Simulation summary

| Crystal | Space group | Method | Remark | ΔH$_f$ [eV atom⁻¹] |
|---|---|---|---|---|
| tetragonal LaRu$_2$Al$_2$B (lanthanum ruthenium aluminum boride) | P4/mmm | BEEF-vdW | - | -0.63 |
| tetragonal VAgSi$_2$ (vanadium silver silicide) | P4/mmm | rMS-RPBEl | - | 0.10 |
| rhombohedral Na1 Sb1 Te2 Zr2 | R$\bar{3}$m | BLYP | doubtful: it includes the strain energy of another functional's geometry | -0.83 |
| orthorhombic Ta-Ru-Ir-Rh compound TaRuIrRh | Pmmm | DFT-LDA | doubtful: it includes the strain energy of another functional's geometry | -0.51 |
| monoclinic Ag1 Au3 Ca2 Mg2 Zn2 | C2 | BEEF-vdW | - | -0.48 |
| tetragonal Ni$_5$GaAs (nickel gallium arsenide) | P4/mmm | SevenNet-l3i5 (machine-learned potential) | - | -0.28 |
| BeAg2TiO4 | I-42m | SevenNet-l3i5 (machine-learned potential) | - | -1.76 |
| tetragonal BeCdSe$_2$ (beryllium cadmium selenide) | P$\bar{4}$m2 | DFT (PBEsol) | - | -0.62 |
| orthorhombic Hf-Zr-Au compound HfZr$_3$Au$_8$ | Immm | HSE06 hybrid DFT | - | -0.60 |
| tetragonal As1 Cs1 P2 Zn4 | P4/mmm | r2SCAN meta-GGA | - | -0.40 |
| BeAu2 | I4/mmm | DFT (PBEsol) | - | -0.18 |
| ZrPd2In | Fm-3m | DFT-LDA | - | -0.75 |